First-principles data

| Compound | Symmetry | Theory | Elastic constant C<sub>13</sub> [GPa] | Elastic constant C<sub>33</sub> [GPa] | Elastic constant C<sub>44</sub> [GPa] |
|---|---|---|---|---|---|
| MoAs (molybdenum monoarsenide) | I4<sub>1</sub>md | DFT (PBEsol) | 152.1 | 260.0 | 83.41 |
| CaLiP | P-62m | DFT (PBEsol) | 28.50 | 127.4 | 51.63 |